{"formula": "BeFH", "sg": "Cmcm", "xc": "r2SCAN+rVV10", "magnetic moment [μ_B/atom]": 0.00}
{"formula": "CaFe3Na3O8Zn", "sg": "P-4", "xc": "r2SCAN meta-GGA", "remark": "the magnetic order is undecided", "magnetic moment [μ_B/atom]": 0.31}
{"formula": "MgAuF5", "sg": "P-1", "xc": "r2SCAN meta-GGA", "magnetic moment [μ_B/atom]": 0.00}
{"formula": "GeNiSc", "sg": "Pnma", "xc": "GGA-PBE", "magnetic moment [μ_B/atom]": 0.00}